When Zr5TiMo12O47Se [P1] is calculated with r2SCAN+rVV10, the magnetic moment per atom is 0.0 Bohr magnetons per atom.
We ran r2SCAN meta-GGA on NiAu₆Zn [Fm3̄m] and found that its ΔHf is 0.0 eV/atom.
When the (102̄) face of Be₂Ge₂SbAs₃ [C2] is calculated with r2SCAN meta-GGA, the specific surface energy is 0.9 J m-2.
We ran r2SCAN meta-GGA on OsIrSiP₃ [Pm] and found that its compression modulus is 210 GPa.
We ran r2SCAN meta-GGA on Ca₅La₅Ge₆ [Amm2] and found that its volume is 29 Å³/atom.
We ran r2SCAN+U+rVV10 on alpha-vanadyl sulfate [P4/n] and found that its ΔHf is -1.9 eV/atom. Experiment gives VO(SO4) (phase not stated) a formation enthalpy of -312.5 kcal/mol (298 K).
We ran r2SCAN+rVV10 on Na₃C₇H₂ [P321] and found that its theoretical electronic band gap is 0.0 eV.
We ran r2SCAN+U on Co₈OsO₄(SO₄)₇ [Pm] and found that its decomposition energy (negative if stable) is 27 meV atom⁻¹.
When In₈Ge₆BPO₂₈ [Cm] is calculated with r2SCAN meta-GGA, the volume is 12 Å³/atom.
We ran r2SCAN meta-GGA on KSr₄Hf₃Ti₂ON₉ [P4/nmm] and found that its Wulff-shape surface energy Σγ_hkl A_hkl/ΣA_hkl is 0.60 J m-2, its proportion of the equilibrium particle surface occupied by the dominant facet type is 68 %, its flatness of the Wulff construction is 4.08, its elongation of the equilibrium crystal shape is 1, its sphericity of the Wulff shape is 0.65 and its energy of formation of a 5 nm nanocrystal is -1.615 eV/atom.
When the (112̄0) face of WSi₂N₄ [R3m] is calculated with r2SCAN+rVV10, the specific surface energy is 3.7 J m-2.
We ran r2SCAN meta-GGA on the (112̄0) face of 4H-zinc sulfide [P6₃mc] and found that its E_vac − E_VBM is 6.4 eV. Experiment gives ZnS (phase not stated) an ionisation energy of 7.5 eV.
We ran HSE06 hybrid DFT on CsSi [I41/acd] and found that its theoretical electronic band gap is 1.7 eV.
We ran r2SCAN meta-GGA on Pd3Ga2Sn4 [P-3m1] and found that its magnetic moment per atom is 0.0 Bohr magnetons per atom.
When Y₈Ge₅Sb [I4̄] is calculated with r2SCAN+rVV10, the theoretical electronic band gap is 0.0 eV.
We ran r2SCAN meta-GGA on Sc₂MgCu₂ [P4/mbm] and found that its volume is 18 Å³/atom.
When Hf₃Ge₂Nb₂N₄ [P6̄m2] is calculated with r2SCAN meta-GGA, the ρ is 10.49 g/cm3, the E_coh is 6.61 eV/atom and the density of states at the Fermi energy is 0.399 per eV per atom.
We ran HSE06 hybrid DFT on B9C3N8 [R-3m] and found that its theoretical electronic band gap is 1.6 eV.
When the (0001) surface of BaLaSc6Au8Ge8 [P3] is calculated with r2SCAN meta-GGA, the specific surface energy is 0.9 J m-2.
When La₄Ga₂O [I4/mmm] is calculated with r2SCAN+rVV10, the volume is 27 Å³/atom.
When Sn [P6/mmm] is calculated with r2SCAN+rVV10, the Wulff-shape surface energy Σγ_hkl A_hkl/ΣA_hkl is 0.60 J m-2, the proportion of the equilibrium particle surface occupied by the dominant facet type is 30 %, the flatness of the Wulff construction is 1, the elongation of the equilibrium crystal shape is 1.29, the sphericity of the Wulff shape is 0.96 and the energy of formation of a 5 nm nanocrystal is 0.206 eV/atom. When Sn (I41/amd) is measured, the mean surface energy is 0.685 J/m² (at the melting point).
We ran r2SCAN meta-GGA on SrRhSn₄ [Cmcm] and found that its ΔHf is -0.5 eV/atom.
When Y₃Ga₅O₁₂ garnet is calculated with r2SCAN meta-GGA, the ΔHf is -2.8 eV/atom.
When SrGaAlSiO₆ [P2₁/c] is calculated with r2SCAN meta-GGA, the magnetic moment per atom is 0.0 Bohr magnetons per atom.
When the (331) surface of Y2Ir [Fm-3m] is calculated with r2SCAN meta-GGA, the specific surface energy is 1.1 J m-2.
We ran HSE06 hybrid DFT on Ba₂SrIn₂O₆ [I4/mmm] and found that its volume is 17 Å³/atom.
When KCuZrTeSe₂ [P2₁/m] is calculated with HSE06 hybrid DFT, the theoretical electronic band gap is 0.3 eV.
When Ni₂Cu₂Zn₃Sn [Pn3̄m] is calculated with r2SCAN meta-GGA, the compression modulus is 143 GPa.
We ran HSE06 hybrid DFT on Rb2MgO2 [P42/mbc] and found that its magnetic moment per atom is 0.0 Bohr magnetons per atom.
When MgHfAs₂ [R3̄m] is calculated with r2SCAN meta-GGA, the compression modulus is 85 GPa.
We ran r2SCAN meta-GGA on Rb₃Sc₈S₁₂ [C2/m] and found that its shear modulus is 43 GPa and its E is 106 GPa.
We ran DFT (PBEsol) on Cu₂NiAl [I4/mmm] and found that its ρ is 7.64 g/cm3, its decomposition energy (negative if stable) is 60 meV atom⁻¹ and its density of states at the Fermi energy is 0.42 per eV per atom.